Calculated properties

With r2SCAN+rVV10, we obtain for the reaction Ga-O-H* + SiH(NMe2)3 → Ga-O-SiH(NMe2)2* + HNMe2 (next cycle's ligand exchange; following O-H* + GaMe3 → O-GaMe2* + CH4 and then O-GaMe2* + H2O → O-GaMe(OH)* + CH4 and then O-GaMe(OH)* + H2O → O-Ga(OH)2* + CH4; the grafted Ga is bonded to one O and one OH of the surface) on α-cristobalite SiO2(101) surface with 4.9 single silanol groups/nm² (calculated in a cell of 1.63 square nanometers) (remark: the starting surface has a lower form) a vibrational zero-point contribution to the energy barrier from the adsorbed state of 0.04 eV, a zero-point energy correction to the transition-state energy relative to the separated reactants of 0.08 eV and a zero-point energy correction to the reaction energy (separated reactants to separated products) of 0.01 eV.
Calculations on the etch step (*N)2GeF2 + HF(g) + H2O(g) → (*N)GeF3···*NH + H2O(g) (HF adding across the Ge-N back bond, with H2O as the proton's relay; once the site has reacted with 1 HF; Ge in place of the reacting Si atom; the site also has a dative bond to *NH2) on β-Si3N4(0001) with 6.0 NH2 and 6.0 NH per nm² (1.50 nm² cell) with r2SCAN+rVV10 yield a zero-point energy term ΔZPE in the reaction barrier from the adsorbed state of -0.10 eV and a change in zero-point energy on co-adsorption of the two molecules before they react of 0.15 eV.